DFT results

RPBE ΔSCF on r2SCAN+rVV10 geometries run on clean Cu(111), surface Cu atom (bonded to 9 Cu, and to N of the adsorbate; 0.1 Å above the adsorbate-free surface's top heavy atom; one of 2 alike) beside the adsorbed product of the step N2H4 → NHNH2* + H* (N2H4 dissociates at a bond to H), coverage 1.14 × 10¹⁴ cm⁻² (remark: the product may have lower forms) finished: core-level Cu 2p3/2 binding energy (from the Fermi level, calibrated to one measured line) = 932.56 eV, core-level Cu 2p3/2 binding-energy shift (relative to the substrate's own line) = -0.26 eV